DFT results

TiRuP (P-62m), (10-10) surface, 16.1 Å film; r2SCAN; density of states within about 0.2 eV of the Fermi energy: 0.674 states/eV per atom
Pd8Sc2Te (P4/mmm, No. 123), Ta_Sc, 1 out of 6; r2SCAN; lattice parameter along the a axis: 4.006 Å; lattice constant c: 11.45 Å; mean dopant–neighbour distance over the 12 closest atoms: 2.775 Å; relative change in volume per atom: -0.137 %
Co3FePd3(010) (Imm2, No. 44), thickness t = 5.3 Å; r2SCAN; density of states within about 0.2 eV of the Fermi energy: 0.665 states/eV per atom; electron spin polarization in an energy window around EF: -51.99 %; largest atomic spin magnetic moment: 3.256 Bohr magnetons
GaSrZn3 (I4mm, No. 107), Al_Ga, 1 out of 5; PBEsol; density of states within about 0.4 eV of the Fermi energy: 0.444 states/eV per atom
Ga2PSb (I-42d), (110) surface, 8.2 Å film; PBEsol+D3(BJ); valence band maximum below the vacuum level: 4.9 eV
Fe7NiRh2Ta2 (Cmm2, No. 35), two dopants in close proximity; HSE12s; density of states within about 0.4 eV of the Fermi energy: 0.409 states/eV per atom; electron spin polarization in an energy window around EF: -44.11 %; net spin magnetic moment per cell: 43.62 Bohr magnetons; largest atomic spin magnetic moment: 3.304 Bohr magnetons
Al7As4P3 (R3m, No. 160), V_P[0] (site 1 of 3), supercell size: 56 atoms; r2SCAN+rVV10 (remark: doubtful: the moment doesn't fit the electron count, so bands are partly filled on this k-mesh); net spin magnetic moment per cell: 0.778 Bohr magnetons; largest atomic spin magnetic moment: 0.075 Bohr magnetons
CaRh2GaSi (P4/nmm), (100) surface, 6.2 Å film; r2SCAN; specific surface energy: 1.4 J/m²
Hg2S2Te3Zn3(010) (Imm2, No. 44), thickness t = 8.5 Å; r2SCAN; average nearest-neighbor distance ⟨dNN⟩: 2.490 Å; film thickness measured between the outermost atomic centers: 7.442 Å; minimum interatomic distance: 2.290 Å
AlCoNbNi(110) (F-43m, No. 216), thickness t = 10.4 Å; r2SCAN (remark: doubtful); density of states within about 0.2 eV of the Fermi energy: 0.639 states/eV per atom; electron spin polarization in an energy window around EF: -16.30 %; largest atomic spin magnetic moment: 1.481 Bohr magnetons
CrF6Na (Fm-3m, No. 225); r2SCAN-L; density of states within about 0.2 eV of the Fermi energy: 0.972 states/eV per atom; electron spin polarization in an energy window around EF: 100 %; largest atomic spin magnetic moment: 1.027 Bohr magnetons
beta-tin tetraborate, Al_B (site 1 of 2), 1 out of 16; HSE06; theoretical largest eigenvalue gap in the neighborhood of the Fermi level: 4.783 eV; theoretical occupied-unoccupied gap: 4.783 eV
Sr2PtPd3Ga4 (P-4m2), neutral Pt-on-Ga antisite (site 1 of 3), 30-atom cell, from the pure elements; OFR2 (remark: doubtful: it includes the strain energy of another functional's geometry); energy of formation: 0.4 eV
Ti2MoPd (Fm-3m), neutral N interstitial, 32-atom cell; r2SCAN; density of states within about 0.4 eV of the Fermi energy: 0.583 states/eV per atom
grossite (calcium dialuminate); PBEsol; theoretical largest eigenvalue gap in the neighborhood of the Fermi level: 4.100 eV; theoretical occupied-unoccupied gap: 4.100 eV
In4Ga2As5Sb (P2), neutral As vacancy (site 2 of 3), 24-atom cell, from the pure elements; WC (remark: doubtful: it includes the strain energy of another functional's geometry); energy of formation: 2.4 eV